Computed values

PBEsol gives the (10-11) facet of CdO in No. 194 (8.2 Å thick film) a calculated direct gap Eg,dir of 0.592 eV. As measured, bulk CdO (Fm-3m) has a smallest direct gap of 2.35 eV (295 K).
r2SCAN gives a neutral Mn antisite on the Y site in Y2MnNiO6 in C2/m (40-atom supercell) a mean outward displacement of first-shell atoms from the defect site of -0.064 Å and a largest displacement magnitude among host-lattice atoms of 0.228 Å.
MS-B86bl gives a neutral Sn interstitial in AuIn2Sn2Sb in R-3m (24-atom cell, from the pure elements) (remark: doubtful: it includes the strain energy of another functional's geometry) an E_form of 0.41 eV.
PBEsol predicts that the (100) surface of SrNi2Sb2 in P4/nmm (4.5 Å film) has a WF of 3.81 eV.
r²SCAN+D3(BJ) predicts that a sheet of HfVSnS6 in No. 8 (1 ML) has an average nearest-neighbor distance of 2.444 Å, a thickness between the outermost atoms of 3.005 Å, an a-axis length of 3.560 Å and a lattice parameter b of 18.53 Å.
r2SCAN gives SnGe3Si3C in No. 6 an enthalpy of formation of 0.28 eV/atom.
r²SCAN+D3(BJ)+SOC predicts that Ta5Rh4Pt in P4/mmm has an electronic density of states near the Fermi level (within about 0.2 eV) of 0.702 states/eV per atom.
WC gives Ti5Co in P63/mmc (remark: doubtful: it includes the strain energy of another functional's geometry) an enthalpy of formation of -0.10 eV/atom.